Simulation summary

LDA on r2SCAN+rVV10 geometries predicts that a free-standing (211) film of 5 cation layers cut from antipolar orthorhombic (Pbca) ZrO2 (indexed on a 10.1 × 5.3 × 5.1 Å cell, with 4 × (O replaced by NH) on each face per 91 Å² cell) (remark: not checked against measurements) has a surface energy γ (mean of both faces, relative to the crystal and free NH3 and H2O at 0 K) of 2.1 J/m^2, an E_form referenced to monoclinic P21/c bulk and free molecular NH3 and H2O at 0 K of 631.9 meV per cation, a bulk energy of the parent phase with respect to monoclinic P21/c bulk of 26.4 meV per cation and a ΔE per O → NH substitution vs. the bare slab (NH3 in, H2O out, negative if favorable) of 0.989 eV.